Ga$_3$Co$_4$Ti (I4/mmm); r²SCAN; compression modulus 178 GPa
MgGa2Al (Pnma); PBEsol; compression modulus 63 GPa
InTaSe2 (P-6m2); r²SCAN; compression modulus 50 GPa
Ta$_2$MgN$_3$ (P6$_3$/mcm); LDA; compression modulus 311 GPa